{"formula": "cubic Zr₂Gd₂O₇", "sg": "Fd-3m", "case": "S(O) center (next to 2 Zr), site fraction 1/28", "xc": "GGA-PBEsol", "a [Å]": 10.65, "average of the 2 shortest interatomic distances from the doping site [Å]": 2.478, "relative change in volume per atom [%]": 4.127}
{"formula": "rhombohedral TaBiSn₂O₆", "sg": "R3", "case": "Zr(Ta) center, site fraction 1/4", "xc": "r2SCAN+rVV10", "a [Å]": 5.545, "c [Å]": 19.53, "average of the 6 shortest interatomic distances from the doping site [Å]": 2.107, "relative change in volume per atom [%]": -1.894}